Computed values

1. Th3Mo2Os5 [R-3m]: r²SCAN (remark: the magnetic order is undecided) largest site-resolved magnetic moment 0.48 Bohr magnetons, magnetisation μ_0M 0.03 T, modulus of the electron spin polarization P(E_F) 1 %, lowest energy among non-FM spin configurations, referenced to FM 0.0 meV per magnetic atom
2. YRuVO6 [Pc]: r2SCAN+rVV10 largest site-resolved magnetic moment 0.90 Bohr magnetons, magnetisation μ_0M 0.00 T, modulus of the electron spin polarization P(E_F) 0.00 %
3. filled skutterudite LaFe4Sb12: r²SCAN largest site-resolved magnetic moment 1.13 Bohr magnetons, magnetisation μ_0M 0.00 T, modulus of the electron spin polarization P(E_F) 0.00 %, lowest energy among non-FM spin configurations, referenced to FM -16 meV per magnetic atom
4. MgAlVO4 [Imma]: r²SCAN (remark: the magnetic order is undecided) largest site-resolved magnetic moment 1.52 Bohr magnetons, magnetisation μ_0M 0.00 T, lowest energy among non-FM spin configurations, referenced to FM -1 meV per magnetic atom
5. HfFe3Ag2As4 [P21/c]: r2SCAN+rVV10 largest site-resolved magnetic moment 2.37 Bohr magnetons, magnetisation μ_0M 0.00 T, modulus of the electron spin polarization P(E_F) 0.00 %
6. Ta2MoO7 [P1]: r2SCAN+U+rVV10 largest site-resolved magnetic moment 1.72 Bohr magnetons, magnetisation μ_0M 0.00 T, lowest energy among non-FM spin configurations, referenced to FM -4 meV per magnetic atom
7. Mn3FeRuW3O16 [C2]: r2SCAN+U (remark: the magnetic order is undecided) largest site-resolved magnetic moment 4.11 Bohr magnetons, magnetisation μ_0M 0.74 T
8. K3Fe2Co4As6 [C2/m]: r²SCAN largest site-resolved magnetic moment 2.66 Bohr magnetons, magnetisation μ_0M 0.00 T, modulus of the electron spin polarization P(E_F) 0.00 %
9. Mn13Si2 [Cmmm]: r²SCAN largest site-resolved magnetic moment 3.45 Bohr magnetons, magnetisation μ_0M 0.21 T, modulus of the electron spin polarization P(E_F) 14 %
10. Cu3Mn2SbO6 [C2/m]: r2SCAN+U largest site-resolved magnetic moment 4.26 Bohr magnetons, magnetisation μ_0M 0.00 T, lowest energy among non-FM spin configurations, referenced to FM -14 meV per magnetic atom
11. Co2NbN2 [C2/m]: r2SCAN+rVV10 largest site-resolved magnetic moment 1.65 Bohr magnetons, magnetisation μ_0M 0.00 T, modulus of the electron spin polarization P(E_F) 0.00 %
12. La2FeNiSi2 [Pccm]: r²SCAN largest site-resolved magnetic moment 2.09 Bohr magnetons, magnetisation μ_0M 0.00 T, modulus of the electron spin polarization P(E_F) 0.00 %, lowest energy among non-FM spin configurations, referenced to FM -121 meV per magnetic atom
13. MgV2O3 [C2/m]: HSE06 largest site-resolved magnetic moment 2.16 Bohr magnetons, magnetisation μ_0M 0.00 T, lowest energy among non-FM spin configurations, referenced to FM -291 meV per magnetic atom
14. Ca3LaMnBi5 [P21/m]: r²SCAN largest site-resolved magnetic moment 4.24 Bohr magnetons, magnetisation μ_0M 0.00 T, lowest energy among non-FM spin configurations, referenced to FM -36 meV per magnetic atom
15. NbFeNiAs [R3m]: r2SCAN+rVV10 largest site-resolved magnetic moment 1.87 Bohr magnetons, magnetisation μ_0M 0.00 T, modulus of the electron spin polarization P(E_F) 0.00 %, lowest energy among non-FM spin configurations, referenced to FM -36 meV per magnetic atom
16. Li4NbO5 [P-1]: HSE06 (remark: the magnetic order is undecided) largest site-resolved magnetic moment 0.71 Bohr magnetons, magnetisation μ_0M 0.12 T, lowest energy among non-FM spin configurations, referenced to FM -1 meV per magnetic atom
17. vanadium dioxide [Pmn21]: r2SCAN+U largest site-resolved magnetic moment 0.82 Bohr magnetons, magnetisation μ_0M 0.39 T, lowest energy among non-FM spin configurations, referenced to FM 4 meV per magnetic atom
18. HoCdMnScO6 [P21]: r2SCAN+U (remark: 4f moments left out) largest site-resolved magnetic moment 2.60 Bohr magnetons, magnetisation μ_0M 0.00 T, lowest energy among non-FM spin configurations, referenced to FM -3 meV per magnetic atom
19. HgNi8O9 [R-3m]: r2SCAN+U largest site-resolved magnetic moment 1.66 Bohr magnetons, magnetisation μ_0M 0.00 T, lowest energy among non-FM spin configurations, referenced to FM -93 meV per magnetic atom
20. Cr7Ge [I4/mmm]: r²SCAN largest site-resolved magnetic moment 2.77 Bohr magnetons, magnetisation μ_0M 0.22 T, modulus of the electron spin polarization P(E_F) 94 %
21. Mn3Ga2Al2 [C2/m]: r²SCAN largest site-resolved magnetic moment 3.25 Bohr magnetons, magnetisation μ_0M 0.00 T, modulus of the electron spin polarization P(E_F) 0.00 %, lowest energy among non-FM spin configurations, referenced to FM -84 meV per magnetic atom
22. Zr2Fe2Sn [P4/mbm]: r²SCAN largest site-resolved magnetic moment 2.30 Bohr magnetons, magnetisation μ_0M 0.47 T, modulus of the electron spin polarization P(E_F) 1 %, lowest energy among non-FM spin configurations, referenced to FM 13 meV per magnetic atom
23. NH4CrCl3 [Cc]: HSE06+D3 largest site-resolved magnetic moment 3.43 Bohr magnetons, magnetisation μ_0M 0.00 T, lowest energy among non-FM spin configurations, referenced to FM -16 meV per magnetic atom
24. Cu3O4 [P21/c]: r²SCAN (remark: the magnetic order is undecided) largest site-resolved magnetic moment 0.21 Bohr magnetons, magnetisation μ_0M 0.13 T, modulus of the electron spin polarization P(E_F) 52 %, lowest energy among non-FM spin configurations, referenced to FM 2 meV per magnetic atom